{"compound": "CsMnSb", "space_group": "#129", "method": "LDA", "calculated smallest direct gap [eV]": 0.440}
{"compound": "In4Si3GeO14", "space_group": "#166", "method": "GW (G0W0@PBE)", "calculated smallest direct gap [eV]": 3.787, "median energy of the optical transitions [eV]": 12.26}
{"compound": "HfSeCl2", "space_group": "#160", "method": "HSE06", "calculated smallest direct gap [eV]": 2.744, "hole mass (harmonic mean over directions) [m_e]": 0.683}
{"compound": "HfZrMo4O16", "space_group": "#5", "system": "ε_biax = -0.5% in the (001) plane", "method": "PBEsol", "calculated smallest direct gap [eV]": 2.963}
{"compound": "O1-NiO2", "method": "HSE06", "calculated smallest direct gap [eV]": 2.724}
{"compound": "Sc5AgS8", "space_group": "#216", "system": "ε_biax = -1% in the (111) plane", "method": "revPBE0", "calculated smallest direct gap [eV]": 3.150}
{"compound": "C4H7I2NSe2", "space_group": "#9", "system": "in the C4H7I2NS2 lattice", "method": "DD-r²SCANH+SOC", "calculated smallest direct gap [eV]": 3.699}
{"compound": "bcc SF6", "space_group": "#229", "system": "at 2 GPa", "method": "LC-ωPBE", "calculated smallest direct gap [eV]": 15.36}